| Compound | Symmetry | Case | Method | Mean atomic volume [Å³ per atom] |
|---|---|---|---|---|
| Pt5Au | No. 123 | -2.4% biaxial strain in the (001) plane | SevenNet-0 (machine-learned potential) | 15.9 |